Calculated properties

rev-vdW-DF2 run on ordered GaTe₀.₅Se₀.₅ (P3m1), ultrathin sheet, number of layers: 1 (remark: doubtful) finished: electron affinity = 4.12 eV